Calculated properties

With r²SCAN+U, we obtain for CuNb2O6 (Immm) a net spin moment of 0.00 μ_B/atom.

With DFT (r2SCAN), we obtain for NaSiAsTe (Pca2_1) a net spin moment of 0.00 μ_B/atom.

Calculations on CuP3 (I-42d) with DFT (r2SCAN) yield a net spin moment of 0.00 μ_B/atom.

Calculations on Bi2Te3 (Pnma) with optB86b-vdW yield a net spin moment of 0.00 μ_B/atom.

Calculations on Ba2Sr2As3 (I2_13) with DFT (r2SCAN) yield a net spin moment of 0.00 μ_B/atom.

With DFT (r2SCAN), we obtain for Ti3Si2 (P63/mmc) (remark: the magnetic order is undecided) a net spin moment of 0.00 μ_B/atom.

Calculations on Ta2NbCdP2S2 (Pmn21) with DFT (r2SCAN) yield a net spin moment of 0.00 μ_B/atom.

With HSEsol, we obtain for LiCaAlN2 (P2/m) a net spin moment of 0.00 μ_B/atom.

Calculations on CsTi4Ru4Os6Al4As2 (I4/mmm) with DFT (r2SCAN) yield a net spin moment of 0.00 μ_B/atom.

Calculations on In3Ga4Al5As12 (I-4) with DFT (r2SCAN) yield a net spin moment of 0.00 μ_B/atom.

Calculations on Y6ZrTe7 (R-3) with r²SCAN+rVV10 yield a net spin moment of 0.00 μ_B/atom.

Calculations on Be7C2N2 (Fd-3m) with DFT (r2SCAN) yield a net spin moment of 0.00 μ_B/atom.

With HSE06+D3, we obtain for CaIn2Se4 (Fddd) a net spin moment of 0.00 μ_B/atom.

With DFT (r2SCAN), we obtain for Ni4Ga3Te (R3m) a net spin moment of 0.00 μ_B/atom.

Calculations on Ni6RuPt5 (Pmmm) with DFT (r2SCAN) yield a net spin moment of 0.71 μ_B/atom.

Calculations on Ni4TiO6 (Fddd) with r²SCAN+U yield a net spin moment of 0.00 μ_B/atom.